{"compound": "Tl2InBr3", "space_group": "#65", "method": "WC", "remark": "doubtful", "electron band mass [m0]": 0.16}